DFT results

indium gallium aluminum nitride (In3GaAl2N6) [R3], neutral point defect V_In, supercell size: 24 atoms, reference: pure elements
functional: r2SCAN meta-GGA
E_f: 6.09 eV

cobalt silicide (Co3Si2) [P-6m2], neutral point defect V_Si (8-fold site), in the cobalt-rich limit, using a cell of 30 atoms
functional: DFT (PBEsol)
E_f: 3.15 eV

Ti8CN3 [P-4m2], neutral point defect V_Ti (site 3 of 4), supercell size: 24 atoms, reference: pure elements
functional: DFT (PBEsol)
E_f: 4.87 eV

indium tin sulfide (In2Sn3S7) [P21/m], neutral point defect V_S (site 2 of 7), supercell size: 48 atoms, reference: pure elements
functional: PET-OMat-S (machine-learned potential)
E_f: 1.12 eV

CuAsSe2 [Pnma], neutral Se interstitial, 32-atom cell, from the pure elements
functional: DFT-LDA
remark: doubtful: it includes the strain energy of another functional's geometry
E_f: 0.53 eV

Cd2Zn4S5Se [Cm], neutral Zn vacancy (site 4 of 4), 36-atom cell, from the pure elements
functional: PBEsol+D3(BJ)
remark: doubtful: it includes the strain energy of another functional's geometry
E_f: 3.49 eV

In5GaSe4S2 [P3m1], neutral In vacancy (site 3 of 5), 36-atom cell, from the pure elements
functional: GAM
remark: doubtful: it includes the strain energy of another functional's geometry
E_f: 1.84 eV

V5Mo4 [I4/mmm], neutral Mo-on-V antisite (next to 4 Mo and 4 V), 27-atom cell, Mo-rich
functional: PET-OMat-S (machine-learned potential)
E_f: -0.32 eV

magnesium cadmium selenide (MgCd2Se3) [Cm], neutral point defect Cd_i, supercell size: 24 atoms, reference: pure elements
functional: PBEsol+D3(BJ)
remark: doubtful: it includes the strain energy of another functional's geometry
E_f: 2.31 eV

SrRhGa6 intermetallic [P4/mmm], neutral point defect V_Ga (9-fold site), supercell size: 32 atoms, reference: pure elements
functional: HSE06 hybrid DFT
remark: doubtful: it includes the strain energy of another functional's geometry
E_f: 1.79 eV

Ca4HfNb3N8 [R-3m], neutral H interstitial, 32-atom cell, from the pure elements
functional: r²SCAN+SOC
remark: doubtful: it includes the strain energy of another functional's geometry
E_f: 1.10 eV

HfIrGe [P63mc], neutral Ir vacancy, 36-atom cell, from the pure elements
functional: HSE06 hybrid DFT
remark: doubtful: it includes the strain energy of another functional's geometry
E_f: 2.12 eV